Calculated properties

Task: estimate the HSE06 result for La3AgSiS7(10-10) (P6_3) (a half-occupied layer of Ag termination above S, from the bulk band edges).
Answer: electron affinity 2.6 eV

Q: What does r2SCAN give for the (001) surface of BaS2O7 (P-1) (ending in half a plane of Ba over 3 O, from the bulk band edges)?
A: The electron affinity is 0.6 eV.

Task: estimate the r2SCAN result for La3Si6N11(110) (P4bm) (a half-occupied layer of La termination above 2 N, from the bulk band edges).
Answer: electron affinity 0.0 eV

Q: What does HSE06 give for the (010) surface of Na2MnGeO4 (Pc) (ending in NaMnO over O, O and Ge, from the bulk band edges)?
A: The electron affinity is 2.0 eV.

Q: What does r2SCAN give for the (101) surface of KReO4 (I41/a) (ending in K over O, from the bulk band edges)?
A: The electron affinity is 2.4 eV.

Task: estimate the r2SCAN+rVV10 result for CuCd2GaTe4(110) (I-42m) (Cd2Te2 termination above CuGaTe2, from the bulk band edges).
Answer: electron affinity 4.3 eV

Q: What does HSE06 give for CaCu2F9(01-11) (P321) (a half-occupied layer of F termination above F and F, from the bulk band edges) (remark: The work function lies outside the usual range, so it may be wrong; The electron affinity lies outside the usual range, so it may be wrong)?
A: The electron affinity is 8.9 eV.

Task: estimate the HSE06 result for Cu2GaAlTe4(110) (I-4) (CuAlTe2 termination above CuGaTe2, from the bulk band edges).
Answer: electron affinity 3.7 eV

Q: What does HSE06 give for CuMn(PO4)2(010) (P2_1/m) (O termination above O, CuMnP2O4 and 2 O, from the bulk band edges)?
A: The electron affinity is 7.1 eV.

Q: What does HSE06 give for CsCoCl3·2H2O(001) (Pcca) (2 H termination above 2 Cl, from the bulk band edges)?
A: The electron affinity is 2.1 eV.

Q: What does r2SCAN give for the (001) surface of AgVOF4 (P21/c) (ending in F over F, from the bulk band edges)?
A: The electron affinity is 6.4 eV.

Q: What does HSE06 give for Cs2PaF7(001) (C2/c) (F termination above F and Cs, from the bulk band edges)?
A: The electron affinity is 3.0 eV.

Task: estimate the r2SCAN result for MgSnF6(11-20) (R-3) (a half-occupied layer of F termination above a half-occupied layer of F and F, from the bulk band edges).
Answer: electron affinity 5.2 eV

Task: estimate the HSE06 result for Rb2ZnH4(010) (Pnma) (H termination above Rb2ZnH2, from the bulk band edges).
Answer: electron affinity 0.5 eV

Q: What does r2SCAN give for Ba2Sn(001) (Pnma) (Ba termination above Sn, from the bulk band edges)?
A: The electron affinity is 1.9 eV.

Q: What does HSE06 give for the (001) surface of Ag2MgF8 (P21/c) (ending in F (out of AgF) over F, Ag (out of AgF), F, F, Mg, F, F, AgF, F, F, AgF and F, from the bulk band edges)?
A: The electron affinity is 8.0 eV.

Task: estimate the HSE06 result for the (001) surface of 6-MnP4 (P-1) (ending in P over P and Mn, from the bulk band edges).
Answer: electron affinity 4.2 eV

Task: estimate the HSE06 result for RbW3Cl9(0001) (P-3) (Rb termination above 6 Cl, from the bulk band edges).
Answer: electron affinity 4.3 eV

Q: What does HSE06 give for Sr2MgTeO6(31-1) (C2/m) (O termination above O, from the bulk band edges)?
A: The electron affinity is 3.0 eV.

Task: estimate the r2SCAN result for calcium ferrite-type MgAl2O4(001) (O termination above O and Mg, from the bulk band edges).
Answer: electron affinity 1.4 eV

As measured, Nb2O5 (phase not stated) has an electron affinity of 4.33 eV.
Q: What does r2SCAN give for the (001) surface of Nb2O5 (P1) (ending in 3 O over O, 3 O and 4 Nb, from the bulk band edges)?
A: The electron affinity is 4.3 eV.

Task: estimate the r2SCAN+rVV10 result for MgAl2Se4(0001) (R-3m) (Se termination above Al, from the bulk band edges).
Answer: electron affinity 3.5 eV

Task: estimate the HSE06 result for MnV4Se8(100) (F-43m) (2 Se termination above 2 Se and 2 V, from the bulk band edges).
Answer: electron affinity 4.9 eV

Task: estimate the HSE06 result for RbCrI3(110) (C2/c) (RbI termination above Rb, from the bulk band edges).
Answer: electron affinity 2.9 eV